Computed values

At the r²SCAN level, MoFe2P12 (Pbcn, orthorhombic) shows a zz component of the Mo electric-field-gradient tensor in its principal axis system of -6.71 ×10²¹ V/m², a η of the EFG at Mo of 0.68, a Mo quadrupolar coupling constant CQ (absolute value) of 3.57 MHz, a highest Mo NQR frequency of 0.995 MHz, a zz component of the Fe electric-field-gradient tensor in its principal axis system of 2.87 ×10²¹ V/m² and a η of the EFG at Fe of 0.13.